First-principles data

- Cr dissolved in Al at 850 K: DFT (r2SCAN) grain-boundary segregation free energy ΔG_seg -0.016 eV, segregation energy at the most favourable site -0.170 eV, solute relaxation volume -3.418 Å³
- As dissolved in Ru at 550 K: DFT (r2SCAN) grain-boundary segregation free energy ΔG_seg -1.048 eV, segregation energy at the most favourable site -1.279 eV, solute relaxation volume 1.249 Å³